Simulation summary

[HSE06] K2Cu5Te5 in Cmcm: calculated band gap with spin-orbit coupling = 0.00 eV
[r2SCAN] La4AuGa3 in Pmm2: mean Bader charge (La) = 1.30 e, mean Bader charge (Au) = -1.63 e, mean Bader charge (Ga) = -1.19 e